Simulation summary

| Compound | Space group | System | Functional | Remark | Result |
|---|---|---|---|---|---|
| aqueous reaction Si(NH2)(OH)2-N(SiH3)2 + F⁻ + NH4⁺ (Si–N cleavage, silicon nitride cluster model) | - | explicit solvation by 3 extra waters, 1 molar etchant in preassociated form, associative channel | ωB97M-V/C-PCM//B3LYP-D4 | this method missed its lab check; the change with temperature is unreliable; ωB97M-V's Si-N barriers are far below those from measured etch rates | log10 k (Eyring, per bond, k in s⁻¹, 80 °C, 1 M preassociated etchant) 2.6 |
| amorphous In-Ga-Zn oxide (In:Ga:Zn = 5:1:3) | - | metal atom (of those within 4 Å) whose 1s level changes most at interstitial H (charge +1) | LAK ΔSCF on r²SCAN geometries | not checked against measurements; a learned potential made the glass; without the cell's charged background, about 0.2 eV higher per unit of positive charge; some sites aren't minima in HSE06; some sites include a lasting rearrangement of the glass | lowest shift in Zn 2p core-electron binding energy (ΔCEBE) among 8 zinc sites, measured from the zinc mean in the defect-free film -0.19 eV; Zn 2p BE shift vs. the defect-free film's Zn mean (highest of 8 sites occupied by Zn) 0.32 eV |
| restructured C54 TiSi2(001) with 23.0 O nm⁻² adsorbed on the initially bare surface | - | periodic surface cell, 1.57 nm² in area | RPBE//r²SCAN+rVV10 | a rebuilt layer, which a real surface needn't reach | Φ 4.44 eV; work function change relative to the unmodified surface 0.14 eV |
| RuSi | Pm-3m | Pd on Ru's site, rich limits set by the pure elements or spontaneous vacancies, ignoring other compounds | r2SCAN | not checked against measurements; may not be converged with the cell's size | defect formation energy of dissolved Pd, Ru-rich chemical potentials, bulk Pd reference 0.73 eV; defect formation energy of dissolved Pd, Si-rich chemical potentials, bulk Pd reference 0.46 eV |
| ZnO:P (P6_3mc, N_P = 5.9×10²⁰ cm⁻³, substitutional on 1.39% of the Zn sublattice) | - | ordered neutral dopants, r2SCAN lattice parameters of the pristine host, site symmetry 3m, spin-orbit coupling neglected | r2SCAN | the same calculation in HSE06 missed its lab check | theoretical band gap change of the undoped host at the same electron concentration in a jellium background -0.037 eV; absorption-edge blueshift for the pristine host with as many added electrons and a uniform compensating background 1.621 eV; electron optical mass in the jellium-doped pure host at equal carrier density 0.522 mₑ; intraband plasma frequency of the pure host at equal electron doping with a homogeneous neutralizing background 2.16 eV |
| AlN(10-10) slab with each top Al terminated by a single NH2 and each top N by a single H | - | Zr atom (in C9H17N2Zr; bonded to 2 N and 5 C, and to 2 N of the surface) of the adsorbed product of the step N-H* + ZrCp(NMe2)3 → N-Zr(C5H5)(NMe2)2* + HNMe2, adsorption density 1.08 nm⁻² | r²SCAN+rVV10 | the product may have lower forms | min. Zr-N bond distance 2.11 Å; maximum Zr–N bond length 2.18 Å; min. Zr-C bond distance 2.53 Å; maximum Zr–C bond length 2.62 Å; shortest Zr–N_surf bond distance 2.10 Å; d_max(Zr–N_surf) 2.53 Å |
| beta-Si3N4 | - | P at the Si position next to P at the Si position, net magnetization 0 μB (q = 0), 1 μB (q = -1) | DD-r²SCAN | it has rearranged away from the named sites; one charge is never the lowest (negative U); from an extrapolated curve; such barriers missed their lab check, and real ones can be far lower | classical electron capture barrier at charge 0 from the configuration coordinate diagram 0.01 eV; nonradiative electron capture barrier in the Marcus approximation, charge state 0 before capture 0.02 eV; Marcus activation energy for hole capture by the defect in charge state -1 1.39 eV |
| the aqueous cleavage of the Si-N bond of Si(SiH3)(NH2)2-NHSiH3 (a cluster model of silicon-rich nitride) by HF with H3O⁺ | - | 3 further explicit waters, etchant at 1 mol/L, its parts already together, a second alternative to the lowest path found, associative path | r²SCAN-D4/SMD//B3LYP-D4 | this method missed its lab check; rough, as a constrained structure stands in for a saddle; ωB97M-V's Si-N barriers are far below those from measured etch rates | Gibbs free energy barrier at 25 °C (largest rise from the reactants or any preceding minimum) 40.9 kJ/mol |
| SiC | P6_3mc | F_i at the Si-terminated core of the 30° Shockley partial of a basal-plane dislocation, 4H polytype, Burgers vector 1/3⟨1-100⟩, line along ⟨11-20⟩, glide plane (0001), core structure: glide set, with its core atoms paired along the line, one defect per 12.3 Å of line | r2SCAN | this method missed its lab check in Si | defect–dislocation binding energy at EF = EV + 0.44 eV, positive for attraction 3.62 eV; defect–dislocation binding energy at EF = EV + 2.44 eV, positive for attraction 0.81 eV |
| amorphous Ga2O3 | - | Ga atom (bonded to 4 O; 3.76 Å from the defect) at an O vacancy (charge 0; the missing O was bonded to 3 Ga; nearest metals Ga at 1.6 Å, Ga at 1.6 Å, Ga at 2.7 Å, Ga at 3.1 Å and Ga at 3.6 Å) | r2SCAN | not checked against measurements; a learned potential made the glass; with the core hole its sign may differ | Ga 1s XPS binding energy shift (initial-state approximation) referenced to the mean of all Ga sites in the defect-free film -0.42 eV; initial-state Ga 1s core-level binding energy shift relative to the same atom in the defect-free structure -0.15 eV |
| an O vacancy with added H near the interface of orthorhombic Hf0.5Zr0.5O2(100) on amorphous SiO2 | - | 5.9 Å into the orthorhombic Hf0.5Zr0.5O2 from interface 1 | r2SCAN | one site in one model; the passivant doesn't stay bonded at the defect; a nearby site is lower; a lower state of another sort isn't counted; its depth differs with its charge; the same calculation in HSE06 missed its lab check | thermodynamic transition level (+3/+1) with respect to the valence band maximum of orthorhombic Hf0.5Zr0.5O2 1.60 eV |
| Al3Ti | I4/mmm | freestanding 2.28 nm (112) film, D0₂₂ (tI8) structure, thickness 10 atomic layers | r2SCAN | this method missed its lab check on elements' work functions; magnetic here, unlike the bulk, perhaps spuriously | work function Φ 4.17 eV |
| the reaction CH3N(CH3)CH2CH2NCH3* → CH3N(CH3)CH2CHNCH3* + H* on Al-terminated Ni2Al3(10-11) | - | - | rev-vdW-DF2 | not checked against measurements | reaction energy with each species adsorbed separately -0.21 eV |
| V,N-codoped polar orthorhombic ZrO2 (Pca2₁) with V on 3.12% of cation sites and N on 1.56% of anion sites | - | mechanically free, single Zr31VO63N SQS, monodomain, long axis as 1, polarization as 3, sign of P taken from the fluorite reference | r2SCAN | not checked against measurements | elastic modulus C11 320 GPa; elastic modulus C22 376 GPa; elastic modulus C33 375 GPa; elastic modulus C23 123 GPa; elastic modulus C13 93 GPa; elastic modulus C12 120 GPa |
| MgO | Fm-3m | As at the Mg position, RTA solution at 300 K, charge-neutral centers with 1 unpaired electron, N_def = 1×10^20 cm^-3 | PBEsol (partly with r²SCAN force constants) + T-matrix and Boltzmann transport | the same calculation in r2SCAN missed its lab check; leaves out scattering by the defect's spin or reorientation | ν at 50% cumulative κL 6.3 THz; phonon mean free path Λ corresponding to a normalized cumulative thermal conductivity of 50% 18 nm |
| zinc-blende GaAs | F-43m | Sn on Ga's site next to a vacancy of Ga, charge 0, spin 1, about Cs symmetry, nucleus: As with 4 Ga at 2.45 to 2.47 Å, 7.87 Å from the atom with the most spin, mean of 2 alike | HSE06 | probably depends on the cell's size | CQ(⁷⁵As) 16.6 MHz; asymmetry parameter η 0.41; site spin magnetisation (Voronoi-cell integration) 0.041 electrons; spin-up minus spin-down s occupation in the atom's PAW sphere 0.001 electrons; integrated p spin density inside the atomic PAW sphere 0.025 electrons |
| amorphous In-Ga-Zn oxide (In:Ga:Zn = 2:1:2) | - | O atom (bonded to 2 In and 1 Ga; to 1 In, 1 Ga and 1 Zn without the defect; 1.96 Å from the defect) at an O vacancy holding one H (charge +1; as H on metal; the missing O was bonded to 2 In and 1 Ga; nearest metals In at 2.0 Å, Ga at 2.0 Å, In at 2.1 Å, Ga at 3.2 Å and Zn at 3.6 Å) | LAK on r²SCAN geometries | such values missed their lab check; a learned potential made the glass; includes a lasting rearrangement of the glass | ¹⁷O quadrupolar coupling constant C_Q 4.53 MHz |
| reactant-side complex (gas-phase protolysis, Ti(CH3)Cl3 + HCOOH → Ti(HCOO)Cl3 + CH4) | - | in the singlet electronic state | r²SCAN-D4//ωB97X-D3(BJ) | not checked against measurements | ΔH(298 K) relative to separated reactants -42.6 kJ/mol |
| one N atom on free-standing monolayer h-BN with a four-atom hole (one N and its three neighbours) whose 6 rim atoms each carry one H | - | at a site where it displaces an atom of the sheet | r²SCAN+rVV10 | bonds of the sheet break open | out-of-plane distance from the sheet's midplane 1.26 Å; distance to the centre of the defect measured parallel to the sheet 1.58 Å; shortest guest–sheet N–H distance 1.02 Å; shortest distance from the guest N to the sheet's N 1.36 Å |
| C | Fd-3m | Rh on C's site, net spin 1 μB at charge 0 and 0 μB at charge -1 | HISS | the spin is unsure; such values missed their lab check | vertical emission energy for radiative capture of an electron by the defect in charge state 0 1.14 eV; vertical photoionization energy for electron emission from charge state -1 1.81 eV; vertical emission energy for radiative hole capture at charge state -1 4.21 eV; vertical excitation energy from the VBM to the defect level, initial charge state 0 4.88 eV |
| OH⁻ attack on an In(OH)2(H2O)-AsH2 cluster representing InAs with In–As bond rupture in aqueous medium | - | microsolvated with 1 extra H2O, 1 mol·L⁻¹ etchant, hydrolysis mechanism | ωB97M-V/C-PCM//B3LYP-D4 | this method missed its lab check; includes the metal's uptake of water; the metal may hold too few waters; with so few waters the separated reactants lie too high, so the etchant seems too reactive | Gibbs energy change ΔG for forming the prereaction complex from the separated reactants at 25 °C -84.2 kJ/mol; ΔG_rel of the first saddle point vs. separated reactants, In-As bond breaking, 25 °C 21.1 kJ/mol; relative Gibbs energy of the intermediate with respect to the separated reactants, with the bond broken and no new group other than water on the metal, at 25 °C 14.2 kJ/mol; ΔG(separated reactants → TS2) at 25 °C (H transfer) 23.7 kJ/mol; Gibbs free energy of the product complex relative to the separated reactants at 25 °C -24.4 kJ/mol |
| HfN | Fm-3m | freestanding 0.48 nm (110) film, 3-layer slab at 300 K, current in the [1-10] direction | PBEsol on rescaled r²SCAN geometries | not checked against measurements | Sharvin conductance per width GSh/W at a Fermi-level offset of -0.2 eV 6.21 G₀/nm; Sharvin conductance per width GSh/W at a Fermi-level offset of -0.1 eV 6.72 G₀/nm; Sharvin conductance per width GSh/W at a Fermi-level offset of +0.1 eV 7.00 G₀/nm; Sharvin conductance per width GSh/W at a Fermi-level offset of +0.2 eV 6.53 G₀/nm |
| Al2O3/GaN(0001) interface | - | O atom (bonded to 3 Al at 1.79 to 1.85 Å; 2.5 Å from the defect's centre; 1.0 Å into the amorphous Al2O3 from the interface at the N face (000-1) of GaN) at an N vacancy (charge +3; 0.9 Å into the GaN from the interface at the N face (000-1) of GaN) in a stack | r²SCAN ΔSCF on HSE06 geometries | atoms' shifts narrowly missed their lab check; one small model of the interface; the glass has partly ordered | O 1s binding energy shift with respect to the same atom without the defect 1.62 eV |
| bare rutile TiO2(110) | - | reaction Ti(acnac)* + Hacnac(g) → Ti(acnac)2* + H* (on O) (acnac = 4-iminopent-2-en-2-olate) at a top Ti atom (originally bonded to 5 O), 1.15 nm² cell | HSE06-D3(BJ)//r²SCAN+rVV10 | not checked against measurements; a state may be metastable; crowded by its periodic images; sensitive to the slab's thickness | ligand uptake energy (negative = exothermic) -0.47 eV |